Calculations on Ge1 Sb4 Se7 [#164] with r2SCAN (remark: doubtful: it includes the strain energy of another functional's geometry) yield a ΔHf of -0.24 eV per atom.
With r2SCAN, we obtain for cadmium magnesium sulfide (Cd₄MgS₅) [#119] a lowest zone-center optical phonon frequency (negative if imaginary) of 43.00 cm-1.
Calculations on As1 Cd1 I1 [#11] ((001) biaxial strain, ε = -3%) with HSE06+D3(BJ) yield a calculated bandgap energy of 0.00 eV.
Calculations on C3 Ge1 Si2 [#8] ((100) biaxial strain, ε = +1.6%) with r2SCAN yield an atomic volume of 11.2 Å³/atom.
With SOGGA, we obtain for lithium zirconium carbide (LiZr₃C₂) [#194] an atomic volume of 16.7 Å³/atom.
Calculations on carbon tetraiodide (CI₄) [#36] with HSE06+D3 yield a conduction-band effective mass of 1.69 m₀.
Calculations on lutetium indium gallium nitride (Lu₄InGaN₂) [#187] with PET-OMat-S (machine-learned potential) yield a C44 of 60.55 GPa, a νH of 0.229, a longitudinal acoustic velocity (polycrystalline average) of 4.172 km/s, a shear sound speed (polycrystalline) of 2.474 km/s and an elastic Debye temperature θD of 306.4 K.
Calculations on calcium tin telluride (Ca₂SnTe₃) [#164] with r2SCAN50 yield a calculated direct gap Eg,dir of 3.562 eV.
With PBEsol, we obtain for NbPt intermetallic [#166] a shear sound speed (polycrystalline) of 2.433 km/s and an elastic Debye temperature θD of 322.5 K.
With r2SCAN+D3(BJ), we obtain for Ba1 Bi1 F1 Te2 [#12] a density ρ of 6.480 g cm⁻³, an average nearest-neighbor distance of 2.799 Å, a lattice parameter a of 6.379 Å, a lattice parameter b of 6.302 Å, a length of lattice vector c of 15.83 Å and an interaxial angle β in the conventional cell of 91.89 degrees.
With r2SCAN, we obtain for Cd1 Pb3 Se2 Te2 [#160] a lattice parameter a of 4.413 Å, a length of lattice vector c of 43.17 Å, a density ρ of 7.848 g cm⁻³ and an average nearest-neighbor distance of 3.067 Å.
With PBEsol, we obtain for SrTiF6 [Fm-3m] (remark: doubtful) a conduction-band effective mass of 4.96 m₀.
With PBEsol, we obtain for zinc metastannate (ZnSnO₃) [#155] (lattice fixed to that of ZnPbO₃) a K0 of 111 GPa.
With TM, we obtain for MoCo₇ intermetallic [#187] a magnetization M of 0.90 μB per atom.
With HSE06, we obtain for O7 Pb4 S1 [#146] an average DOS within approximately ±0.4 eV of the Fermi level of 0.394 states/eV per atom.
With PET-OMAD-S (machine-learned potential), we obtain for Al1 As2 Ga4 P3 [#44] (remark: without LO-TO splitting) a highest phonon wavenumber at q = 0 (without LO–TO splitting) of 424 cm-1.
Calculations on barium uranium chromium oxide (Ba₂UCrO₆) [#225] with r2SCAN+SOC yield a magnetization M of 0.40 μB per atom.
Calculations on lead ruthenium oxide (PbRuO₃) [#62] with PBEsol yield a lattice parameter a of 5.552 Å, a lattice parameter b of 7.713 Å, a length of lattice vector c of 5.640 Å, a density ρ of 9.798 g cm⁻³, an average nearest-neighbor distance of 2.088 Å and a minimum distance from Pb to its nearest neighbors of 2.486 Å.
Calculations on CsCl-type rhodium aluminide with PBEsol yield an atomic volume of 13.3 Å³/atom.
Calculations on Ta2VSiC4 [P3m1] (on the lattice of Ta2NbSiC4) with WC yield an average DOS within approximately ±0.2 eV of the Fermi level of 0.582 states/eV per atom.
Calculations on La2Pd4Al3Si [P-4m2] (+0.8% biaxial strain in the (100) plane) with r2SCAN+SOC yield a strain energy per atom of 1.204 meV per atom and an average in-plane stress (tensile positive) of 1.393 GPa.
Calculations on Kr [Fm-3m] (at 2 GPa) with rVV10 yield an energy at which optical absorption first reaches 10 per micrometre of 7.738 eV, an optical reflectivity at a wavelength of 589 nm of 5.794 %, an index of refraction at 589 nm of 1.634, an extinction coefficient k at 589 nm of 0.000, an index of refraction at 193 nm of 1.850 and an extinction coefficient k at 193 nm of 0.000. In the lab, Kr (solid, Fm-3m) at ambient pressure shows a refractive index of 1.367 (at 589 nm, 67 K).
Calculations on Mg3 Pb2 S4 Se2 Zn1 [#1] ((001) biaxial strain, ε = +0.75%) with r2SCAN yield an atomic volume of 26.5 Å³/atom.
With PET-OMat-S (machine-learned potential), we obtain for Mn₅Pt₄Au intermetallic [#123] (remark: not the ground state) a lowest zone-center optical phonon frequency (negative if imaginary) of 42.00 cm-1.